Task: estimate the rMS-RPBEl result for Sc<sub>4</sub>Zr<sub>2</sub>In<sub>2</sub>ON in I4/mmm.
Answer: average volume per atom 18 Å³ per atom

Q: What does LDA give for RbMgAgTe<sub>2</sub> in I-4m2 (uniaxial [001] strain of +0.5%)?
A: The average volume per atom is 29 Å³ per atom.

Q: What does SevenNet-l3i5 (machine-learned potential) give for CaAg<sub>2</sub>Zn<sub>2</sub> in I4/mmm?
A: The average volume per atom is 21 Å³ per atom.

Task: estimate the SG4 result for BaIn<sub>4</sub>GeSi<sub>2</sub> in P4/mmm.
Answer: average volume per atom 25 Å³ per atom

Task: estimate the r²SCAN result for InGaBP<sub>3</sub> in P6<sub>3</sub>mc (ε<sub>biax</sub> = -1% in the (0001) plane).
Answer: average volume per atom 19 Å³ per atom

Task: estimate the GGA-PBEsol result for WTiO<sub>4</sub> in Imm2.
Answer: average volume per atom 16 Å³ per atom

Q: What does GGA-PBEsol give for SbTe<sub>5</sub> in P2/m (ε<sub>biax</sub> = +3% in the (001) plane)?
A: The average volume per atom is 32 Å³ per atom.

Task: estimate the GGA-PBEsol result for KNaTeCl6 in P312.
Answer: average volume per atom 31 Å³ per atom